DFT results

1. Mg4AuZn3 [R-3m]: r2SCAN cell volume per atom 17.3 Å3/atom
2. Fr2HfLi2Po4 [C222, no. 21]: r²SCAN+rVV10 cell volume per atom 40.1 Å3/atom
3. F14Fe7O2 [P-1, no. 2]: r²SCAN+U cell volume per atom 12.7 Å3/atom
4. GaNi4Sc5 [P4/mmm, no. 123]: r2SCAN cell volume per atom 16.2 Å3/atom